DFT results

compound & symmetry & system & method & result \\
\hline
LiSiNO & Pmmn & - & DFT (PBEsol) & lowest ω_opt(Γ) (< 0 if imaginary) 234.2 cm-1 \\
Nb2VHfN2 & Amm2 & - & DFT (PBEsol) & density of electronic states g(E) within roughly 0.2 eV on either side of the Fermi level 0.730 states/eV per atom \\
PdRhAs & P4/nmm & +0.8% strain applied along the [100] axis & DFT-LDA & V/N 14.9 Å3/atom \\
K2Te5 & C2/m & - & DFT-LDA & lowest ω_opt(Γ) (< 0 if imaginary) 36.39 cm-1 \\